Calculated properties

r²SCAN+rVV10 predicts that Er on Al's site in AlSb [F-43m] has a shortest Er–Sb bond length, q = 0 of 2.87 Å and an Er off-site displacement, q = 0 of 0.26 Å.
PBEsol ΔSCF on r²SCAN+rVV10 geometries gives a surface Ga atom (bonded to 3 N, and to 2 F of the adsorbate; 1.8 Å below the adsorbate-free surface's top heavy atom) beside reacted MoF6 (turned into F6MoO (with O from the slab, on Ga)) on GaN(0001) with its top Ga layer fully capped by OH and H2O in a 3:1 ratio (θ = 0.95 nm⁻²) (remark: its lab check passed, but had no case like this; the slab has an unscreened polarization field; the surface is metastable, as it has a lower form; the slab's own field lowers the top's lines by roughly 0.2 eV against the substrate's; other products may be lower) a Ga 2p3/2 binding energy shift relative to the substrate peak of 0.40 eV.
DD-RSH-CAM predicts that a Rh-on-Mg substitution in ordered Mg0.5Zn0.5Se [P-4m2, no. 115] (alloy with an ordered atomic arrangement) (remark: less sure for a partly filled d or f shell) has a (0/+) donor level above the valence band of 0.56 eV, a (0/+) donor level below the conduction band of 3.19 eV, a (-/0) acceptor level above the valence band of 2.73 eV and a (-/0) acceptor level below the conduction band of 1.02 eV.
ωB97X-D3(BJ) predicts that the transition state of the gas-phase silylation Mo((CH3)3CN)2Cl2 + Si2H6 → Mo((CH3)3CN)2(SiH3)Cl + SiH3Cl (singlet path) has a Mayer BO (N-Si, longer additional reactant–reactant bond) of 0.14 and a Σq_Hirshfeld (atoms of reactant 1) of 0.02 e.
HSE06 on r²SCAN geometries gives an In atom (bonded to 5 O; to 6 O without the defect; 2.00 Å from the defect) at an O vacancy (charge +2; the missing O was bonded to 3 In and 1 Zn; nearest metals In at 2.0 Å, Zn at 2.2 Å, In at 2.2 Å, In at 2.9 Å and Zn at 3.1 Å) in amorphous In-Ga-Zn oxide (In:Ga:Zn = 10:1:1) (remark: such values missed their lab check, which had only other elements; a learned potential made the glass; includes a lasting rearrangement of the glass; the sign means little, as η is near 1) a ¹¹⁵In quadrupole coupling C_Q (eQV_zz/h) of 332 MHz.
HSE06 on r²SCAN+rVV10 geometries gives antipolar orthorhombic (Pbca) HfO2 doped with 12.5 cat.% Y, charge-compensated by oxygen vacancies on 3.12% of the O sites (epitaxially strained to the (111) plane of the polar phase at 0% biaxial strain, in its own lowest-energy orientation, single Hf28Y4O62 SQS) (remark: not checked against measurements) a highest occupied energy level vs. that of the ferroelectric Pca2_1 film, aligned on the anions of -0.07 eV and an E_CBM − E_CBM(polar Pca21 film), aligned at the anions of 0.00 eV.
transition-state theory on r²SCAN+rVV10 gives a single zinc adatom at a close-packed step of Ir(100) (remark: this method missed its lab check on barriers) a step-edge diffusion hop rate per path along the lower side of the step at 25 °C of 500 s⁻¹, a step-edge diffusion hop rate per path along the lower side of the step at 100 °C of 51000 s⁻¹, a step-edge diffusion hop rate per path along the lower side of the step at 250 °C of 9.8e+06 s⁻¹ and a step-edge diffusion hop rate per path along the lower side of the step at 400 °C of 1.8e+08 s⁻¹.
DD-PBE0 on HSE06 geometries gives the complex formed by an Al-on-La substitution and interstitial H in hexagonal La2O3 [P-3m1, no. 164] (charge 0, spin 1/2, about C1 symmetry, nucleus: La with 7 O at 2.33 to 2.75 Å, 3.86 Å from the atom with the most spin) (remark: this charge is never the stable one; the cell is far too small for this state; the isotropic part lacks core polarization) a ¹³⁹La isotropic hyperfine coupling constant of 23.4 MHz and an anisotropic HF constant b of ¹³⁹La (defined by A∥ = a + 2b) of -0.36 MHz.
r2SCAN predicts that Mg transport along the Σ9 (221) symmetric [1-10]-tilt grain boundary in face-centered cubic Cu (remark: this method missed its lab check; may depend on the cell's width) has a migration activation energy Em of interstitial(cy) Mg parallel to [1-10] of 0.59 eV and a migration activation energy Em of interstitial(cy) Mg parallel to [11-4] of 0.87 eV.
DD-PBE0 on HSE06 geometries predicts that a Na-on-Al substitution in w-AlN (charge +1, spin 3/2, about C3v symmetry, nucleus: Na with 4 N at 2.19 to 2.22 Å, part of the defect, 2.19 Å from the atom with the most spin) (remark: the isotropic part lacks core polarization) has a ²³Na isotropic hyperfine coupling constant of -20.2 MHz and an anisotropic HFCC b for Na-23 (A_parallel = a + 2b) of -2.57 MHz.
HSE06 gives the complex formed by a Cl-on-C substitution and interstitial N in 4H-CSi (minimum-energy configuration at every charge state) (remark: its two charges lie on unlike sites or axes; one charge would lose its carrier to a band; not checked against measurements) a (-/0) acceptor level above the valence band of 3.43 eV, a pressure coefficient of ε(0/-1) − EV of 6 meV/GPa and a pressure derivative of the (0/-1) level depth below the conduction-band minimum of -3 meV/GPa.
HSE06 predicts that interstitial N in diamond cubic Si [Fd-3m, no. 227] (remark: a lower state may be missing; unreliable, as a larger cell changes the relaxation energy greatly; this method missed its lab check on levels) has a relaxation energy E_rel (electron capture, initial charge +1) of 0.28 eV.
HSE06 on r²SCAN geometries gives an O atom (bonded to 4 In; to 3 In without the defect; 3.54 Å from the defect) at an O vacancy with one H 3.6 Å away (charge -1; as H on metal; the missing O was bonded to 3 In and 1 Ga; the metals nearest to the vacant site are Ga at 1.3 Å, In at 1.7 Å, In at 2.6 Å, In at 2.6 Å and In at 3.7 Å) in indium gallium oxide (amorphous, 3 In per 1 Ga) (remark: such values missed their lab check; a learned potential made the glass; metals trap two of the electrons, and in HSE06 such forms are almost never as stable as charge +1) a ¹⁷O QCC (C_Q) of -2.67 MHz.
r2SCAN gives InAs:Sn (F-43m, N_Sn = 5.6×10²⁰ cm⁻³, 3.12% of As sites) (periodic dopant array, charge state q = 0, cell fixed to the undoped r2SCAN+rVV10 lattice, no SOC) (remark: the same calculation in HSE06 missed its lab check; the mass is rough, as the band is strongly mixed) a hole effective mass from the plasma frequency of 0.469 m_0 and an unscreened Drude plasma energy of 1.28 eV.
HSE06 gives interstitial H near the interface of ZrO2/SiO2 on Si(001) (4.9 Å into the amorphous ZrO2 from interface 2, the first interface of SiO2 with ZrO2, bonded to 1 O at charge +1, bonded to 3 Zr at charge -1, Fermi level at the VBM of Si, against H2 molecules) (remark: one site in one model; not checked against measurements) a formation energy of the +1 charge state of 0.17 eV and a formation energy of the -1 charge state of 0.76 eV.
BEEF-vdW on rev-vdW-DF2 geometries predicts that an ordered monolayer of the thiol C11H22S (R-SH → RS* + H*, R = undec-10-enyl, H* on a surface anion) on bare rutile SnO2(110) (remark: this kind of calculation missed its lab check; sensitive to the slab's thickness) has a grafting density giving the lowest per-molecule energy (of 2.33, 3.11 and 4.66) of 2.33 molecules/nm².
PBEsol predicts that C_i at the CoSi2(111)/Ti(0001) CSL interface (Si-terminated CoSi2) (areal solute density 1/0.86 nm⁻², commensurate 7:12 surface cells, θ = 10.9°, ε(Ti) = -2.2%, -2.2%) (remark: the same calculation in r2SCAN missed its lab check; an idealized interface, with no sites tried inside the Ti; the partner has distorted; it's nearly two separate defects in one place; the fracture surfaces are metastable; the interface was relaxed in a higher electronic state; the conductor would break within itself first) has a Rice-Wang change in work of separation per solute atom, solute on the CoSi2 fracture surface (negative if embrittling) of 3.24 eV.
optB88-vdW//rev-vdW-DF2 predicts that the reaction Al(iPr-amd)I* → AlI* + iPr-amd* on Al/Cu-terminated θ-CuAl2(101) (iPr-amd: N,N'-diisopropylacetamidinate) (remark: the same calculation in rev-vdW-DF2 missed its lab check) has an activation energy (Ea) relative to the adsorbed reactant state of 1.25 eV.
TASK on r²SCAN geometries gives AlSb:Be (F-43m, N_Be = 2.7×10²⁰ cm⁻³, 1.56% of Al sites) (periodic dopant array, charge state q = 0, cell fixed to the undoped r2SCAN+rVV10 lattice, no SOC) (remark: the same calculation in HSE06 missed its lab check) a rigid-band optical mass of the undoped host at the same hole density of 0.394 m_0 and a ħω_p (unscreened, undoped host in the RBA, equal hole density) of 0.967 eV.
optB86b-vdW on r²SCAN geometries predicts that Cr on Ta's site in TaC [Fm-3m] (remark: not checked against measurements) has a Cr impurity formation energy, referenced to bulk Cr and bulk Ta of 1.76 eV.
TASK on r²SCAN geometries gives H-doped cubic SrTiO3 (Pm-3m) with 4.17% of the O sites substituted (2.1×10²¹ cm⁻³) (without spin-orbit coupling, periodic arrangement of neutral dopant atoms, undoped bulk r2SCAN cell dimensions) (remark: not checked against measurements) a band velocity at EF normalised to the undoped value after correction for band folding by the dopant array of 0.79, a spectral weight retained by the unfolded band at EF of 97 %, a site-projected band weight on H (Fermi surface) of 0.0 % and a projection of the pristine host band onto the atom the dopant replaces, at the Fermi surface of 0.1 %.
r²SCAN+rVV10 gives the reaction Ge-Ge + H2 → Ge-H + H-Ge of one molecule with one Ge-Ge bond in amorphous GeSe (at one 2.72 Å bond picked as typical, with the attacked Ge bonded to 2 Se and 1 Ge, and the leaving Ge to 2 Se and 2 Ge at angles of 114°, 115° and 127° to the bond, at the transition state) (remark: a learned potential made the glass) a net atomic charge on the attacked Ge (Bader) of 0.74 e, a Bader charge on the leaving Ge atom of 0.58 e, a partial charge (Bader) on the attacking H of the molecule of -0.27 e and a Bader charge on the transferred H atom of -0.05 e.
LDA gives a perovskite CaTiO3 supercell of 8 formula units with 1 Ti replaced by In and another 1 by Ta (lowest-energy configuration found, zero stress, space group P1, pseudocubic axes with a ≤ b ≤ c) (remark: the same calculation in PBEsol on the r2SCAN+rVV10 structure missed its lab check) an optical dielectric constant ε_opt (E ∥ a) of 5.72, a b-axis optical permittivity of 5.72 and a c-axis electronic dielectric constant of 5.70.
LAK on r²SCAN geometries gives an In atom (with a share of the trapped electrons; neighbours O at 2.08, 2.11 and 2.27 Å; nearest metal Ga at 2.65 Å; 1.47 Å from the defect) at an O vacancy with one H 3.3 Å away (charge -1; as H on metal; the missing O was bonded to 1 In and 2 Ga; the metals nearest to the vacant site are In at 1.5 Å, Ga at 1.7 Å, Ga at 2.7 Å, Ga at 3.5 Å and In at 3.7 Å) in indium gallium oxide (amorphous, 1 In per 1 Ga) (remark: such values missed their lab check, which had only other elements; a learned potential made the glass; metals trap two of the electrons, and in HSE06 such forms are almost never as stable as charge +1) a ¹¹⁵In quadrupole coupling C_Q (eQV_zz/h) of -431 MHz and an asymmetry parameter η of the electric field gradient tensor of 0.82.